At the r2SCAN+rVV10 level, In5AgLa(001) surface (P4/mmm) shows a surface energy of 0.9 J/m2.
According to r²SCAN, AlInTi4N2 (Pmma) has a free path beyond which half of the heat is carried at 300 K by the Boltzmann equation in r2SCAN of 36.7 nm and a share of the heat-carrying phonons' scattering that is by four-phonon collisions at 300 K by the Boltzmann equation in r2SCAN of 3.3 %.
According to r2SCAN+U, Y3VO6 (R-3) has a shear modulus of 26 GPa and a Young's modulus of 73 GPa.
According to r²SCAN, Zn3Pd13 (Amm2) has a shear modulus of 46 GPa and a Young's modulus of 126 GPa.
In the lab, the (110) surface of GaAs (F-43m) shows a surface energy of 0.76 J/m² (single crystal, (110) face, double cantilever beam). According to r²SCAN, zinc-blende GaAs(110) surface has a surface energy of 0.7 J/m2.
At the DD-r2SCANH with spin-orbit coupling level, Hg3MgS4 (P-43m) shows an excess of the least direct gap over the band gap by DD-r2SCANH of 0.00 eV.
At the a fit to the RPA's screening (on r2SCAN's bands) level, In2TeSe (R3m) shows an inverse range of the screening of 1.14 Å⁻¹.
According to r²SCAN, Rh2MnAl (Fm-3m) has a largest atomic moment of 3.88 μB, a magnetisation of 0.00 T, a size of the spin polarisation at Fermi level of 0.00 % and a lead of parallel spins over the best other order of -20 meV per magnetic atom.
At the r2SCAN+rVV10 level, Ca2TeSe (R3m) shows a bulk modulus of 31 GPa.
At the HSE06 with spin-orbit coupling level, CdAg2SiSeS3 (Cm) shows an excess of the least direct gap over the band gap by HSE06 with spin-orbit coupling of 0.14 eV and a narrowing of HSE06's band gap by spin-orbit coupling of 0.01 eV.
At the Boltzmann equation in r2SCAN+rVV10 level, I-WCu2Se4 shows a share of the lattice thermal conductivity that is tunnelling between modes at 300 K by the Boltzmann equation in r2SCAN of 1.00 %, a ratio of the best direction's lattice thermal conductivity to the worst's at 300 K by the Boltzmann equation in r2SCAN of 4.70, a lattice thermal conductivity in its worst direction at 300 K by the Boltzmann equation in r2SCAN of 1.33 W/(m K), a mean width of the phonons, as a share of their frequency, at 300 K by the Boltzmann equation in r2SCAN of 1.10 % and a mean lattice thermal conductivity at 300 K by the Boltzmann equation in r2SCAN of 4.60 W/(m K).
According to HSE06+D3, CdHgTeSe (R3m) has an energy of formation of -0.4 eV/atom.
According to r2SCAN+rVV10, ScYO3 (Pnma) has a net moment of 0.0 μB/atom.
According to r²SCAN, Cu4CsSe3 (P4/mmm) has a volume of 21 Å³/atom.
At the r²SCAN level, Zn7CaO8 (P3m1) shows a lattice thermal conductivity along a at 300 K by the Boltzmann equation in r2SCAN of 12.71 W/(m K), a lattice thermal conductivity along b at 300 K by the Boltzmann equation in r2SCAN of 12.71 W/(m K), a lattice thermal conductivity along c at 300 K by the Boltzmann equation in r2SCAN of 13.91 W/(m K), a free path beyond which half of the heat is carried at 300 K by the Boltzmann equation in r2SCAN of 41.4 nm, a mean lattice thermal conductivity with one isotope of each element at 300 K by the Boltzmann equation in r2SCAN of 13.76 W/(m K) and a share of the heat-carrying phonons' scattering that is by four-phonon collisions at 300 K by the Boltzmann equation in r2SCAN of 8.1 %.
At the r2SCAN+rVV10 level, CoPSe (Pbca) shows an energy of formation of -0.5 eV/atom.
At the r²SCAN level, GaCaP (Pnma) shows a density of 3.59 g/cm³, an energy above competing phases of 12 meV/atom, a cohesive energy of 3.71 eV/atom and a states at Fermi level of 0.05 per eV per atom.
At the r2SCAN+U level, Cu3W2O9 (Pnma) shows a bulk modulus of 54 GPa.
At the r2SCAN, of the electrons alone, at long wavelengths level, Cu2GeTeS2 (Imm2) shows a birefringence of 0.036 and a refractive index of 3.452.
According to r2SCAN+rVV10, CdMgGe2P4(102) surface (I-4) has a surface energy of 0.9 J/m2.
At the GGA-PBEsol level, Zr2CAs (P6_3/mmc) shows a volume of 16 Å³/atom.
According to Boltzmann equation in r2SCAN, with Si's mass set to 122, PtSiSb (Pbca) (temperature: 300, mass of: Si, mass: 122.0) has a share of the lattice thermal conductivity that is tunnelling between modes at 300 K by the Boltzmann equation in r2SCAN, with one element's mass changed of 1.07 %, a share of the heat-carrying phonons' scattering that is by four-phonon collisions at 300 K by the Boltzmann equation in r2SCAN, with one element's mass changed of 3.0 %, a free path beyond which half of the heat is carried at 300 K by the Boltzmann equation in r2SCAN, with one element's mass changed of 98.4 nm, a lattice thermal conductivity along a at 300 K by the Boltzmann equation in r2SCAN, with one element's mass changed of 12.62 W/(m K), a lattice thermal conductivity along b at 300 K by the Boltzmann equation in r2SCAN, with one element's mass changed of 10.27 W/(m K) and a lattice thermal conductivity along c at 300 K by the Boltzmann equation in r2SCAN, with one element's mass changed of 8.41 W/(m K).
According to HSE, WTeS (P-3m1) has a theoretical band gap of 0.8 eV.
At the r2SCAN, with independent particles level, Ba2Ir3O8 (C2/m) (gap: own, wavelength: 365, period: 100, width: 30, height: 150) shows a film's refractive index n at 365 nm of 2.49 and a film's extinction coefficient k at 365 nm of 0.57.